Calculated properties

## largely disordered Al<sub>3</sub>Ni gate on amorphous HfO<sub>2</sub>, with 2 O/nm² at the interface
r2SCAN results
remark: a learned potential made the glass
work function of the metal surface exposed by separating the interface: 4.428 eV
unrelaxed work of separation: 2.740 J/m²

## crystalline MoC gate on amorphous HfSiO<sub>4</sub>
r2SCAN results
remark: a learned potential made the glass
work function of the metal surface exposed by separating the interface: 4.225 eV
unrelaxed work of separation: 0.735 J/m²

## crystalline HfZrN2 on amorphous HfO2
r2SCAN results
remark: a learned potential made the glass
work function of the metal surface exposed by separating the interface: 3.897 eV
unrelaxed work of separation: 1.603 J/m²